Simulation summary

Ga5Al3P5As3 (#6), Se_P (site 5 of 5), 1-in-10 replacement | LDA (remark: doubtful: it includes the strain energy of another functional's geometry) | substitutional energy: 0.3 eV
Be2HgZnTe4 (P3m1) | r2SCAN | electron effective mass m*: 0.15 m0